Computed values

At the PBE0-D3(BJ)/SMD//B3LYP-D4 with no outer waters level, the aqueous conversion of [Fe(C2H4NO2)2(H2O)2] (octahedral, quintet, ligand bound by 2 amine N and 2 carboxyl O) to [Fe(C2H4NO2)2(H2O)] (trigonal bipyramidal, quintet, ligand bound by 2 amine N and 2 carboxyl O) (balanced by liquid water; ligand, in any protonation state: glycinate) (remark: not checked against measurements) shows a standard free energy change ΔG° at 25 °C of -1.8 kJ/mol.
According to HSE06, a W_i center in AlGaSb2 (P-4m2, tetragonal) (atomically ordered alloy) (remark: a lower state may be missing; a charge may not be stable; this method missed its lab check) has a maximum stable charge state, q_max of 2 e.
At the DD-PBE0 on HSE06 geometries level, Ca on Hf's site next to S on O's site in monoclinic HfO2 (P21/c) (charge +1, spin 1/2, on the O site with 3 Hf at a mean 2.08 Å, about C1 symmetry, nucleus: O with 1 S at 2.09 Å and 3 Hf at 2.15 to 2.20 Å, 2.09 Å from the atom with the most spin) (remark: this charge is never the stable one) shows an a_iso(¹⁷O) of -54.7 MHz, an A_dip(¹⁷O) (A∥ = A_iso + 2A_dip) of -39.2 MHz, a ¹⁷O quadrupolar coupling constant CQ of -4.41 MHz and an integrated spin magnetization in the atom's Voronoi volume of 0.235 electrons.
According to DD-PBE0 on HSE06 geometries, a Hf_Mg center in magnesium oxide (MgO) (charge 0, S = 1, approximately C2h symmetry) has an integrated spin density summed over all Hf sites of 1.17 electrons, an integrated spin density summed over all Mg sites of 0.25 electrons and an integrated spin density summed over all O sites of 0.58 electrons.
According to ωB97X-D3(BJ), the transition state of the gas-phase silylation Ni(EtCp)2 + SiH4 → Ni(EtCp)(SiH3) + EtCpH (triplet path; EtCpH: 1-ethylcyclopentadiene) has a bond-forming H···C distance of 1.47 Å and a Mayer bond order of the forming H-C bond of 0.43.
According to LAK on r²SCAN geometries, α-Ga2O3 (R-3c) doped with Hf on 3.12% of the Ga sites (1.3×10²¹ cm⁻³) (periodically doped with neutral impurities, r2SCAN cell parameters from before doping, excluding SOC) (remark: the same calculation in HSE06 missed its lab check) has an optical effective mass along the c axis (undoped host, rigid bands, same electron concentration) of 0.455 mₑ and a m_opt,⊥c (undoped host, RBA, matched electron concentration) of 0.430 mₑ.
According to r²SCAN+rVV10//rev-vdW-DF2, the reaction Al(C2H5)3F* + RuF4* → Al(C2H5)2F* + Ru(C2H5)F4* on Al/Ru-terminated RuAl(110) (remark: the same calculation in rev-vdW-DF2 missed its lab check; a bond is so stretched that an adsorbate may be little more than its pieces; the energy of spin polarization is rev-vdW-DF2's; the barrier may be far too high, as the path may not begin at the reactant's lowest pose; the path's real top is probably higher; only an estimate, as no saddle converged; the slab's lower magnetic state isn't used; further bonds break past the saddle) has a reaction barrier referenced to the separately adsorbed reactants of 1.76 eV.
According to r²SCAN, a Cd_Ga center in gallium phosphide (GaP) (most stable geometry for each charge state) (remark: not checked against measurements) has a V_rel (q = -1, EF = VBM) of 8.7 Å³, a relaxation volume ΔV_rel of the -1 charge state, Fermi energy at the conduction band edge of 11.8 Å³, a strain derivative of the defect formation energy, dE_f/dε, for biaxial tension in the (001) plane, q = -1, EF at the VBM of -55 meV/% and a dE_f/dε (uniaxial stress ∥ [110], tensile ε > 0, q = -1, EF = E_VBM) of -27 meV/%.
At the RPBE//r²SCAN+rVV10 level, the etch reaction SrF2(s) + 2 NH3(g) → SrF2(NH3)2(g) of crystalline SrF2 (Fm-3m) (remark: only r2SCAN+rVV10 has a lab check's verdict) shows an overall reaction energy, normalised to the number of atoms removed of 2.03 eV.
At the HSE06 level, a Si atom (bonded to 3 O at 1.60 to 1.66 Å and 1 C at 1.91 Å; 4.6 Å from the defect's centre; 0.8 Å into the amorphous SiO2 from the interface) at interstitial H (charge +1; at the interface) in a stack of 4H-SiC(11-20) surface covered with nitrided SiO2 (remark: one small model of the interface) shows a silicon partial atomic charge (IAO scheme, ground state) of 1.66 e.
According to PBEsol (partly with r²SCAN force constants) + T-matrix and Boltzmann transport, a Co_Ga center in gallium antimonide (GaSb) (defect conc. 1E20/cm3, q = -1, 3 unpaired e⁻, excl. free-carrier scattering) (remark: the same calculation in r2SCAN missed its lab check on dopants that give free carriers; leaves out scattering by the defect's spin or reorientation; the host's gap nearly or wholly closes in this functional) has an average phonon-defect scattering rate at 0.5 THz due to the mass difference only of 0.00056 ns⁻¹, an average phonon-defect scattering rate at 1 THz due to the mass difference only of 0.015 ns⁻¹, an average phonon-defect scattering rate at 1.5 THz due to the mass difference only of 0.32 ns⁻¹, an average phonon-defect scattering rate at 2 THz due to the mass difference only of 0.47 ns⁻¹ and an average phonon-defect scattering rate at 3 THz due to the mass difference only of 0.071 ns⁻¹.
At the r²SCAN level, a Ga atom (with a share of the trapped electrons; neighbours O at 1.96, 2.01, 2.02 and 2.11 Å; nearest metal Ga at 2.45 Å; 3.15 Å from the defect) at interstitial H (charge -1; as a hydroxyl; nearest metals Ga at 2.3 Å, Ga at 2.8 Å, Ga at 2.8 Å, Ga at 2.8 Å and Ga at 3.2 Å) in a-InGaO (In:Ga = 1:5) (remark: such values missed their lab check; a learned potential made the glass; the structure isn't a minimum in HSE06; metals trap two of the electrons, and in HSE06 such forms are almost never as stable as charge +1) shows a gallium-71 quadrupolar coupling C_Q of -30.1 MHz and an EFG asymmetry parameter η of 0.65.
At the r²SCAN+rVV10 level, the short-circuited Mo(110)/Pca2_1-HfO2(001)/Mo(110) heterostructure (8 cation planes thick, bcc Mo strained to fit the film, abrupt single-domain model, polarization counted from cubic fluorite, with 1/2 O removed and 1/2 N added for each outermost cation at its top interface, polarized away from the top interface) (remark: not checked against measurements) shows a change in electron barrier height at the top interface relative to the stoichiometric interface of 0.15 eV.
According to r²SCAN ΔSCF on r²SCAN+rVV10 geometries, an O atom (in CHO2Ru; bonded to C and Ru; accepting an H bond from O; one of 2 alike) of the adsorbed product of the step O-Ru(C5H5)* + HCOOH → O-Ru(O2CH)* + CpH (earlier: RuCp2 binds at O-H and loses Cp as CpH) on α-cristobalite SiO2(101) surface with 4.9 single silanol groups per nm² (at a coverage of 0.61/nm²) (remark: its lab check passed, but had no case like this; the product may have lower forms) has an O 1s core ionization energy (relative to the vacuum level of the surface with no adsorbate, calibrated using one experimental peak) of 538.33 eV, a XPS chemical shift of O 1s from the substrate component of 0.36 eV, an O 1s initial-state shift vs. the substrate line of 0.81 eV and a final-state component of the O 1s CLS (referenced to the substrate line) of -0.45 eV.
According to rev-vdW-DF2 on r²SCAN+rVV10 geometries, the reaction Si-N + HBr → Si-Br + H-N of one molecule with one Si-N bond in Hf2Si2O5N2 glass (at one 1.78 Å bond picked for a low product and as typical, with the attacked Si bonded to 3 O and 1 N, and the leaving N to 3 Si at angles of 116° and 120° to the bond) (remark: not checked against measurements; a learned potential made the glass; other bonds change too; the search is unsure in glasses with a metal) has an energy of the unreacted molecule adjacent to the bond vs. the isolated molecule and guest-free glass of 2.50 eV.
At the ωB97M-V/SMD//B3LYP-D4 level, the third transition state in the aqueous cleavage of the Si-Si bond of SiH3-SiH3 (a cluster model of silicon) by water (6 further explicit waters, in pure water, associative path; at this point: H transfer) shows an intrinsic atomic orbital partial charge on the central silicon atom of 1.01 e and an IAO atomic charge on the departing Si atom of -0.13 e.
At the HSE06 level, the Be_Ga-F_i complex in gallium nitride (GaN) (charge -1, spin 1/2, about Cs symmetry, nucleus: Be with 1 F at 1.54 Å and 3 N at 1.80 to 1.82 Å, part of the defect, 3.12 Å from the atom with the most spin) shows a principal ⁹Be hyperfine coupling smallest in magnitude of -0.30 MHz, a principal ⁹Be hyperfine coupling of middle magnitude of 1.04 MHz and a principal hyperfine value of Be-9, largest in magnitude of 1.27 MHz.
According to rev-vdW-DF2, the reaction SiH2Cl2* → SiH2Cl* + Cl* on Si-terminated tetragonal WSi2(112) precovered with 12.9 O per nm² (1.24 nm² cell) (remark: this method missed its lab check on clean surfaces' barriers; the barrier may be too high, as the path starts above the reactants' lowest state; the surface itself rearranges; the layer rearranges into a higher form than its reference, and a lower one may exist; may include a further rebuilding of the surface) has an apparent activation energy relative to the gas-phase reactant of 2.09 eV.
At the HSE06 level, the Ca_Al-Sc_Al complex in aluminum nitride (AlN) (charge +1, spin 1, about Cs symmetry, nucleus: N with 4 Al at 1.85 to 1.90 Å, 2.8 Å from the atom with the most spin, mean of 2 alike) shows an isotropic ¹⁴N hfcc of 1.68 MHz, a ¹⁴N anisotropic hyperfine constant b (A∥ = a + 2b) of 1.65 MHz, a ¹⁴N quadrupole coupling constant e²qQ/h of 0.15 MHz, an EFG asymmetry parameter η of 0.27, an integrated spin magnetization in the atom's Voronoi volume of 0.057 electrons and a s contribution to the site's PAW-sphere spin magnetisation of 0.002 electrons.
At the RPBE level, Al3Ir (P6_3/mmc, hexagonal) (Na3As-type, (0001)[-12-10] shear, other stress components relaxed) (remark: not checked against measurements; in r2SCAN an instability sets in before the peak) shows an engineering shear strain at peak shear stress of 28 %.
According to a mean-field microkinetic model on RPBE//rev-vdW-DF2 (worse than guessing on published processes), thermal ALD of Co on Co(0001) from Co(CO)3(NO), then N2O (doses: 10 Pa for 2 s then 100 Pa for 10 s, with 5 s purges) (remark: this model missed its lab check; the model has no sink for the precursor's carbon, so any that stays limits growth; self-limited growth) has a net number of Co atoms deposited per unit area per cycle at 100 °C of 2.0 atoms/nm².
According to optB88-vdW//rev-vdW-DF2, the reaction Ta(CH3O)5(NH2)* → Ta(CH3O)5(NH)* + H* on N-terminated ε-TaN(10-11) (remark: this method puts whole depositions too far uphill) has a ΔEr (each adsorbed species calculated separately) of -1.76 eV.
According to r²SCAN, a Ga atom (neighbours O at 1.84, 1.89, 1.92, 2.06 and 2.09 Å; nearest metal Ga at 2.88 Å; 2.98 Å from the defect) at an O vacancy (charge +1; the missing O was bonded to 4 Ga; nearest metals Ga at 1.8 Å, Ga at 2.0 Å, Ga at 2.2 Å, Ga at 2.4 Å and Ga at 3.0 Å) in amorphous Ga-Zn oxide (Ga:Zn = 5:1) (remark: not checked against measurements; a learned potential made the glass; this method's Ga and In couplings were 30 to 70% too small in two measured radicals; the isotropic part lacks core polarization; this form is never the stable one in HSE06) has a ⁶⁹Ga isotropic HFC constant of 139 MHz, a smallest-magnitude principal component of the ⁶⁹Ga HFC tensor of 135 MHz, a principal ⁶⁹Ga hyperfine coupling constant of intermediate magnitude of 135 MHz and a gallium-69 principal hyperfine parameter A of largest magnitude of 146 MHz.
According to DD-RSH-CAM, Li on Zn's site in zinc-blende ZnS (F-43m) (remark: a lower state may be missing; this method missed its lab check) has a charge-state transition level (+/-) referenced to the VBM of 0.55 eV and a charge-state transition level (+/-) under the CBM of 3.54 eV.
At the r²SCAN level, a near-interface O vacancy complexed with 2 H atoms at o-Hf0.5Zr0.5O2(100)/a-SiO2 (within orthorhombic-phase Hf0.5Zr0.5O2 at a distance of 0.7 Å from interface 1) (remark: one site in one model; a lower state of another sort isn't counted; not checked against measurements) shows a binding energy (positive if bound) relative to 2 separate atoms of interstitial H 6.2 Å into the orthorhombic Hf0.5Zr0.5O2 (Fermi level at mid-gap of orthorhombic Hf0.5Zr0.5O2) of 1.23 eV.
At the r²SCAN level, a near-interface As dangling bond back-bonded to three Ga atoms in HfO2/GaAs(110) (1.3 Å into the GaAs from interface 1, the upper (110) face of GaAs against HfO2, total charge +1, reaction: As-H + H on an anion → bare As + H2) (remark: one path at one site in one model; HSE06 and r2SCAN have different tops; not checked against measurements) shows an activation barrier in the forward direction of 1.54 eV.
At the LAK on r²SCAN geometries level, a Zn atom (bonded to 4 O; 2.57 Å from the defect) at interstitial H (charge -1; as a hydroxyl; nearest metals Ga at 2.4 Å, Zn at 2.6 Å, Zn at 2.7 Å, Zn at 3.1 Å and Ga at 3.2 Å) in amorphous Ga-Zn oxide (Ga:Zn = 2:1) (remark: such values missed their lab check; a learned potential made the glass; metals trap two of the electrons) shows an electric quadrupole interaction constant C_Q(⁶⁷Zn) of 19.0 MHz.
According to optB88-vdW//rev-vdW-DF2, NH3(a) → NH2(a) + H(a) on the Ru(0001) surface with a preadsorbed chlorine density of 6.9 atoms/nm² (slab cell with a surface area of 1.02 nm²) (remark: the same calculation in rev-vdW-DF2 missed its lab check on clean surfaces' barriers) has a reaction barrier measured from the adsorbed reactant of 1.84 eV, an Ea of the reverse step, with the products adsorbed apart as the reference of 1.05 eV, an apparent activation energy relative to the gas-phase reactant of 0.65 eV and a transition-state energy relative to that on the clean surface, both referenced to the gas phase of 0.55 eV.
At the r²SCAN level, a Sn_Zn center in zinc selenide (ZnSe) (charge +2, atom: Se with 3 Zn at 2.55 Å and 1 Sn at 2.56 Å, 2.6 Å from the defect) shows a ground-state Bader charge of Se of -0.72 e and a change in Se Bader charge relative to the perfect crystal of 0.08 e.
At the LDA level, yttrium-doped HfO2 in the polar Pca2_1 phase, Y on 12.5% of cation sites with compensating V_O on 3.12% of O sites (single-domain (001) epitaxial film at -2% in-plane biaxial strain, single Hf28Y4O62 SQS, 1 ∥ long axis, 3 ∥ polarization defined relative to the fluorite phase) (remark: not checked against measurements) shows a piezoelectric tensor component e33 of -0.44 C/m², a piezoelectric tensor component e31 of 0.59 C/m², a piezoelectric tensor component e32 of -1.32 C/m², a piezoelectric tensor component e15 of 0.44 C/m² and a piezoelectric tensor component e24 of 1.00 C/m².
At the optB88-vdW//rev-vdW-DF2 level, SiH3 adsorbed on the Si-terminated (110) face of Mo3Si after preadsorption of 7.4 CH3 species per nm² (slab cell with a surface area of 1.35 nm²) (remark: the same calculation in rev-vdW-DF2 missed its lab check on clean surfaces; the layer rearranges into a lower form than its reference) shows a reaction energy of formation from gaseous SiH4 and gaseous H2 of -0.24 eV and an adsorption energy relative to that on the clean surface (positive = destabilized) of 0.75 eV.
According to HSE06 on r²SCAN geometries, an O atom (bonded to 3 In and 1 Zn at 1.98 to 2.26 Å) in a-InZnO (In:Zn = 1:3) (pristine structure from quench run 7) (remark: such values missed their lab check; a learned potential made the glass; the sign means little, as η is near 1) has a ¹⁷O quadrupolar coupling constant C_Q of 2.40 MHz.